According to PET-MAD-S 1.6 (machine-learned potential), Pb3Sn3Se2Te4 (C2/m, no. 12) (remark: without LO-TO splitting) has a top zone-centre optical mode of 126 cm^-1.
At the HSE level, Ni7Cu2 (C2/m, no. 12) (remark: doubtful: the cell isn't fully relaxed) shows an enthalpy of formation of 0.0 eV atom⁻¹.